reaction Ru(C2H5)Cp(CO)2(g) + 19/3 O3(g) → Ru(s) + 7 CO2(g) + 2 CO(g) + 5 H2O(g) by ωB97M(2) with measured sublimation enthalpies (remark: the same calculation in ωB97M-V missed its lab check) → ΔH_rxn(298 K) -51.72 eV
the reaction MoH2Cp2(g) + 2 CH3CH(CH3)OH(g) → Mo(s) + 2 cyclo[CH2CH2CH2CHCH](g) + 2 CH3C(CH3)O(g) by ωB97M-V with measured sublimation enthalpies (remark: this method missed its lab check) → ΔH_rxn(298 K) -1.35 eV